{"compound": "loss of Cl⁻ from POCl on gas-phase electron attachment to leave neutral PO", "method": "B2GP-PLYP-D3(BJ)//ωB97X-D3(BJ)", "remark": "not checked against measurements", "thermochemical threshold Eth(0 K) [eV]": 0.15}
{"compound": "2-atom nickel cluster on the (110) surface of tungsten", "system": "lowest total energy among the structures sampled, no cluster-surface reaction", "method": "RPBE", "remark": "the same calculation in r2SCAN+rVV10 missed its lab check", "island binding energy per atom with respect to well-separated adatoms (> 0 if bound) [eV]": 0.08, "ΔE for detaching one adatom to infinite separation on the surface [eV]": 0.16, "formation energy per atom with respect to bulk metal [eV]": -0.26, "energy released per atom on forming the adsorbed cluster from free gas-phase atoms (positive if exothermic) [eV]": 4.39}
{"compound": "SiH2OH(a) → SiH2(a) + OH(a) on the (110) face of CsCl-prototype RuSi terminated by both Ru and Si", "method": "rev-vdW-DF2", "remark": "not checked against measurements", "surface reaction energy ΔE, each adsorbate in its own cell [eV]": 0.93}
{"compound": "interstitial H in non-crystalline InGaZnO4", "system": "charge state q = +1, hydroxyl with r(O–Zn) = 1.99, 2.04 Å, r(O–In) = 2.15 Å and r(H···O) = 1.57 Å to the next O", "method": "DFT (r2SCAN)", "remark": "a learned potential made the glass; this method's wavenumbers just missed their lab check", "harmonic O-H stretching frequency [cm⁻¹]": 2860, "O-H bond length [Å]": 1.007, "Bader charge on H [e]": 0.62}
{"compound": "reaction Ru(cod)(CO)3(g) + 1/9 (CH3)3CNH2(g) → Ru(s) + 59/18 CH3CCH(g) + 3/2 CO2(g) + 1/9 HCN(g)", "system": "cod: 1,5-cyclooctadiene", "method": "CCSD(T) with measured sublimation enthalpies", "reaction enthalpy at 298 K [eV]": 4.55}
{"compound": "CoSi", "space_group": "P213", "system": "Nb on Co's site", "method": "PBEsol + defect scattering theory", "remark": "not checked against measurements; only the initial slope, as a whole at.% may add far less; may not be converged with the cell's size; it's magnetic in only some functionals", "dρ_0/dc (c → 0) [μΩ cm per at.%]": 2900}
{"compound": "baddeleyite (zirconium oxide)", "system": "La(Zr) center, charge +2, spin 3/2, about C1 symmetry, nucleus: Zr with 7 O at 2.01 to 2.35 Å, 6.66 Å from the atom with the most spin", "method": "hybrid DFT (HSE06)", "remark": "a lower, rearranged state exists; the isotropic part lacks core polarization", "axial hyperfine parameter b of ⁹¹Zr (defined by A∥ = a + 2b) [MHz]": -0.44}
{"compound": "4H-SiC(0001) with each outermost Si atom capped by a single OH", "system": "reaction O-H* + MoO2Cl2 → O-MoO2Cl* + HCl, supercell area 0.98 nm², p_gas = 10 Pa", "method": "transition-state theory on rev-vdW-DF2//r2SCAN+rVV10", "remark": "this method missed its lab check on sticking probabilities; a higher saddle may lie on the way; a lower path may exist; on the hexagonally stacked one of this polytype's two terraces", "kB T² d ln k/dT for the reaction from the adsorbed state at 250 °C [eV]": 0.61, "log k (base 10, k in s⁻¹) for the surface reaction from the adsorbed state at 250 °C": 4.4, "log10(k_rev/s⁻¹) at 250 °C": 2.4, "log10 γ (γ = reaction probability per collision) at 250 °C": -9.8}
{"compound": "SiMe3Cl adsorbed on amorphous SiO2 with 2.1 OSiMe3 and 2.1 OH per nm²", "system": "associative (non-dissociative) adsorption at 0.69 nm⁻²", "method": "rev-vdW-DF2//r2SCAN+rVV10", "remark": "not checked against measurements; one small patch, and a learned potential made the glass", "E_ads (negative for stable adsorption) [eV]": -0.46}
{"compound": "TiO2 in its rutile form", "system": "(111) thin film with 25% of the strain needed to lattice-match IrO2, C2/m structure, referred to ideal rutile axes a ≤ b", "method": "r2SCAN+rVV10", "remark": "this method missed its lab check; its symmetry isn't settled; r2SCAN+rVV10 missed a lab check of how strain shifts anatase's soft mode; undoped rutile TiO2 comes out much too soft", "a-axis soft-mode frequency [cm⁻¹]": 110, "soft-mode frequency (E ∥ b) [cm⁻¹]": 110, "soft-mode frequency ωs in the c direction [cm⁻¹]": 77, "ratio of the soft-mode dielectric strength to the ionic permittivity along a": 0.44, "fraction of the b-axis ionic permittivity due to the soft mode": 0.44, "soft-mode share of the c-axis lattice permittivity": 0.33}
{"compound": "amorphous phase of In-Ga-Zn-O with 1:3:6 cation stoichiometry", "system": "O atom (bonded to 1 In, 1 Ga and 2 Zn at 1.88 to 2.25 Å), sample 3, generated by quenching, no defect introduced", "method": "r2SCAN with semicore states", "remark": "such values missed their lab check; a learned potential made the glass", "C_Q (e²qQ/h) of ¹⁷O [MHz]": -2.88}
{"compound": "splitting of Si(CH3)2(OH)–OSi(OH)3 (a cluster mimicking low-k organosilica) at the Si–O bond by HF2⁻ under aqueous conditions", "system": "with 3 extra water molecules treated explicitly, 1 mol L⁻¹ etchant, direct pathway involving no adduct", "method": "ωB97M-V/C-PCM//B3LYP-D4", "remark": "this method missed its lab check", "Gibbs free energy of the reactant complex relative to the separated reactants at 25 °C [kJ/mol]": -2.7, "free energy of activation (ΔG‡) measured from the separate reactants for Si-O bond rupture accompanied by Si-F bond formation and hydrogen transfer at 25 °C [kJ/mol]": 82.8, "ΔGPC relative to isolated reactants (T = 25 °C) [kJ/mol]": 7.3}
{"compound": "CH-covered Mo/Si-terminated tetragonal MoSi2(110)", "system": "simulation cell of 1.25 nm² in the surface plane", "method": "optB88-vdW//rev-vdW-DF2", "remark": "not checked against measurements; the surface itself rearranges", "mean formation energy per adsorbate at 8.8 per nm², against CH4(g) and H2(g) [eV]": 1.45}
{"compound": "gas-phase reaction BiBr2 → BiBr + Br", "method": "PBE0-D3(BJ)", "d_reactant(Bi-Br), leaving ligand [Å]": 2.575, "total Wiberg-Mayer bond order to the dissociating ligand": 0.97, "relaxed stretching force constant of the bond being broken [N/m]": 172, "Q_Bader(L), L = leaving ligand, reactant geometry [e]": -0.46, "De (frozen fragment geometries) [kJ/mol]": 277}
{"compound": "H-loss channel forming Si(OH)3⁻ in DEA to gaseous SiH(OH)3", "method": "CCSD(T)//ωB97X-D3(BJ)", "remark": "not checked against measurements", "thermochemical threshold Eth(0 K) [eV]": 2.79}
{"compound": "diamond cubic elemental silicon", "space_group": "Fd-3m, no. 227", "system": "(Sb(Si) + Si(i)) complex, charge 0, spin 1/2, about Cs symmetry, nucleus: Si with 4 Si at 2.33 to 2.36 Å, 5.25 Å from the atom with the most spin, mean of 2 alike", "method": "DD-PBE0 on HSE06 geometries", "remark": "the isotropic part lacks core polarization", "isotropic ²⁹Si hyperfine parameter A_iso [MHz]": -20.3, "A_dip(²⁹Si) (A∥ = A_iso + 2A_dip) [MHz]": -1.44}
{"compound": "wurtzite aluminium nitride", "system": "(B(Al) + H(i)) complex, charge +1, Cs symmetry, local vibrational mode: the highest of 3, mainly a stretch of N-H", "method": "PBEsol at r2SCAN's lattice", "harmonic vibrational frequency [cm⁻¹]": 3405}
{"compound": "In-site P in free-standing InSe single layer", "method": "hybrid DFT (HSE06)", "remark": "such sites, shapes and spins missed their lab check", "net magnetic moment from spin at q = -2 [μB]": 0.0, "shortest P–Se interatomic distance at charge -2 [Å]": 2.28, "Bader partial charge on the P atom, cell charge -2 [e]": -0.52}
{"compound": "unsupported 6-cation-layer HfO2 (001) slab cleaved from the monoclinic P21/c phase", "system": "2 Cl in place of one O, substitution density 1 per 26 Å² on each surface", "method": "r2SCAN+rVV10", "remark": "not checked against measurements", "ECoN in cation layer 1 from the surface (mean of both sides)": 5.4, "ECoN in cation layer 2 from the surface (mean of both sides)": 7.0, "ECoN in cation layer 3 from the surface (mean of both sides)": 6.8}
{"compound": "loss of H⁻ from CHFBrI on gas-phase electron attachment to leave neutral CFBrI", "method": "r2SCAN-D4//ωB97X-D3(BJ)", "remark": "not checked against measurements", "thermochemical threshold Eth(0 K) [eV]": 3.13}
{"compound": "dissociation of adsorbed Al(C2H5) into Al* and C2H5* on Al/Ni-terminated NiAl(110)", "method": "harmonic transition-state theory on RPBE//rev-vdW-DF2", "log10 k_fwd (s⁻¹) at 200 °C": -7.1, "log10 k_fwd (s⁻¹) at 300 °C": -3.8, "log10 k_fwd (s⁻¹) at 400 °C": -1.4, "log10 of the site-normalized backward rate constant in s⁻¹ at unit coverages, 300 °C": 9.4}
{"compound": "removal of one chlorine atom from an isolated IrCl(OH) molecule to leave Ir(OH)", "method": "PBE0-D3(BJ)//ωB97X-D3(BJ)", "remark": "not checked against measurements", "bond dissociation energy (BDE) at 0 K [eV]": 4.07}
{"compound": "the gas-phase dissociation AsO2Br⁺ → AsO2⁺ + Br", "method": "ωB97M-V//ωB97X-D3(BJ)", "remark": "not checked against measurements", "ΔE_diss(0 K) [eV]": 1.21}
{"compound": "gaseous SiEt2Cl", "system": "name: chlorodiethylsilicon", "method": "ωB97M-V//ωB97X-D3(BJ)", "ΔE_relax (cation, neutral geometry → cation geometry) [eV]": -1.11, "ΔE for anion relaxation from the neutral equilibrium structure [eV]": -0.77}